| formula | space group | system | theory | surface energy of the most stable (111) termination in the O-rich limit [J m-2] |
|---|---|---|---|---|
| Dy2Sn2O7 | Fd-3m | face: (1 1 1), rich: O | r2SCAN | 1.21 |